crystal, symmetry, case, theory, remark, result
Cu1 Ga2 La1 Zn1, I-4m2, "(100) surface, thickness t = 8.5 Å", DFT (PBEsol), -, surface energy σ 1.39 J/m²
Co1 Pt3 Si4 Ti4, Pm, "Ni_Pt (site 2 of 3), site fraction 1/6", DFT (PBEsol), -, density of states within about 0.4 eV of the Fermi energy 0.586 states/eV per atom
BeZnTe2, P-4m2, "neutral Zn vacancy, 32-atom cell, from the pure elements", r2SCAN+D3(BJ), -, defect formation energy 2.51 eV
C2 N2 Nb1 Zr3, P-6m2, "v_C×, 32 atoms per supercell, pure elements as reference", r2SCAN+D3(BJ), -, defect formation energy 1.06 eV
As2 Ba1 Mn2 O1, P4/mmm, "v_Mn×, 24 atoms per supercell, pure elements as reference", DFT (PBEsol), -, defect formation energy 0.47 eV
Bi1 Cu2 Sc2, P4/mbm, "(101) surface, thickness t = 10.0 Å", DFT (PBEsol), -, theoretical E_gap 0.00 eV
InSb-IV, Cmcm, "Sc substituting for In (site 1 of 2), 1 in 12", DFT (PBEsol), -, cell length a 5.952 angstrom; b 6.253 angstrom; c lattice constant 17.27 angstrom; mean dopant-site bond length (CN = 8) 3.140 angstrom; change in average atomic volume -1.127 %
Hf1 In1 Ni1 Pt1, F-43m, "(110) surface, thickness t = 9.0 Å", MACE-MPA-0 (machine-learned potential), -, surface energy σ 1.16 J/m²
Br1 H1 I1 Y1, P6₃mc, -, HSEsol, -, theoretical largest spacing between adjacent energy levels near the Fermi level 3.929 eV; theoretical occupied-unoccupied gap 3.929 eV
As1 Fe2 P1 Sr1, I4mm, "v_Fe×, 25-atom host supercell", DFT (r2SCAN), -, density of states within about 0.4 eV of the Fermi energy 0.645 states/eV per atom
L10 VIr, P4/mmm, "Au_V, site fraction 1/16", DFT (r2SCAN), -, density of states within about 0.4 eV of the Fermi energy 1.002 states/eV per atom
La3Pt4Ge4, Immm, "neutral La vacancy (12-fold site), 33-atom cell", DFT (PBEsol), -, density of states within about 0.4 eV of the Fermi energy 0.685 states/eV per atom
C5 Ti4 W4, R3m, "Hf_Ti (3-fold site), site fraction 1/8", r2SCAN+SOC, -, density of states within about 0.4 eV of the Fermi energy 0.441 states/eV per atom
Bi1 Se4 Tl5, C2/m, "(010) surface, thickness t = 6.4 Å", PET-OMat-S (machine-learned potential), -, surface energy σ 0.28 J/m²
RbKC2, Pnma, "(010) surface, 11.4 Å film", DFT (PBEsol), -, surface energy σ 0.26 J/m²
Ge1 N8 Si3 Sn2, R3m, "In_Sn (6-fold site), site fraction 1/4", mBEEF, -, total spin moment per cell 1 μB; largest single-site spin moment (m_max) 0.128 μB
β-NaS, -, -, DFT (PBEsol), -, electron effective mass m* 0.49 m_e
RhNbO4, P2/c, -, r2SCAN+D3(BJ), -, E_f -2.06 eV per atom
Al1 As7 Ga6, Imm2, "v_Ga× (site 3 of 3), 28 atoms per supercell, pure elements as reference", DFT (LDA), doubtful: it includes the strain energy of another functional's geometry, defect formation energy 3.55 eV
Ir2 Ti3 W1, P4/mmm, "(101) surface, thickness t = 8.8 Å", r2SCAN+rVV10, -, density of states within about 0.2 eV of the Fermi energy 0.887 states/eV per atom
Ge1 Sc1 Te4, Cmc2₁, "two-dimensional (2D) nanosheet, 1-layer-thick film", rev-vdW-DF2, -, theoretical E_gap 0.00 eV
Ca1 Sn2 Te3, Immm, -, HSE03, -, theoretical E_gap 0.83 eV
Ag2CrGaF8, Cmmm, -, r2SCAN+rVV10, -, largest single-site spin moment (m_max) 2.520 μB
Bi1 In1 Sb2 Se6, Cm, "two-dimensional (2D) nanosheet, layer count 2", HSEsol, -, electron effective mass m* 0.15 m_e